Calculated properties

PBEsol run on CaYSi2 (Amm2) (remark: without LO-TO splitting) finished: maximum zone-center phonon frequency (no LO-TO splitting) = 368 cm-1
r2SCAN run on Tl2SnPbS3 (Cm) (remark: without LO-TO splitting) finished: maximum zone-center phonon frequency (no LO-TO splitting) = 260 cm-1
PET-OMAD-S (machine-learned potential) run on MgHgS2 (P3m1) (remark: without LO-TO splitting) finished: maximum zone-center phonon frequency (no LO-TO splitting) = 347 cm-1
PBEsol run on ZrSi3C4 (P-4m2) (remark: without LO-TO splitting) finished: maximum zone-center phonon frequency (no LO-TO splitting) = 831 cm-1
HSE06 run on Sc3RuAg2 (P4/mmm), under uniaxial strain of +1% in the [001] direction (remark: without LO-TO splitting) finished: maximum zone-center phonon frequency (no LO-TO splitting) = 302 cm-1
r2SCAN run on La2Cr2O3Te2 (I4/mmm) (remark: not the ground state; without LO-TO splitting) finished: maximum zone-center phonon frequency (no LO-TO splitting) = 424 cm-1
PBEsol run on SrPtGa3 (I4mm), at 5 GPa (remark: without LO-TO splitting) finished: maximum zone-center phonon frequency (no LO-TO splitting) = 228 cm-1
r2SCAN run on Nb7Au (P4/mmm), at 16 GPa (remark: without LO-TO splitting) finished: maximum zone-center phonon frequency (no LO-TO splitting) = 271 cm-1